1. CeNiBC (P4/nmm), (001) surface: RPBE E_ads(N) from RPBE -1.02 eV, E_ads(O) from RPBE -0.72 eV, nitrogen adsorption energy minus oxygen adsorption energy calculated with the RPBE functional -0.31 eV
2. tetragonal PbIr₂Th₂(201) surface (P4/mbm): RPBE E_ads(N) from RPBE -0.36 eV
3. tetragonal MgY₂Ge₂(100) surface (P4/mbm): RPBE E_ads(N) from RPBE -1.42 eV
4. orthorhombic Re₂ThB₂(111) surface (Fddd): RPBE E_ads(N) from RPBE -1.55 eV
5. tetragonal PdRuGd₂(001) surface (P4/mmm): RPBE E_ads(N) from RPBE -1.07 eV
6. NiRhIr2 (I-4m2), (110) surface: RPBE E_ads(N) from RPBE -0.12 eV, E_ads(O) from RPBE 0.22 eV, nitrogen adsorption energy minus oxygen adsorption energy calculated with the RPBE functional -0.35 eV
7. Rh6Ir4Pt (C2/m), (51-1) surface: RPBE E_ads(N) from RPBE -0.16 eV, E_ads(O) from RPBE 0.61 eV, nitrogen adsorption energy minus oxygen adsorption energy calculated with the RPBE functional -0.76 eV
8. cubic Ru₃HoC(100) surface (Pm-3m): RPBE E_ads(N) from RPBE -1.50 eV
9. LaCu2 (P6/mmm), (10-11) surface: RPBE E_ads(N) from RPBE -0.86 eV
10. CsCl-type AgLa(110) surface: RPBE E_ads(N) from RPBE -1.37 eV
11. tetragonal CoLaGe₃(100) surface (I4mm): RPBE E_ads(N) from RPBE -0.05 eV
12. cubic Ru₃ThC(100) surface (Pm-3m): RPBE E_ads(N) from RPBE -1.08 eV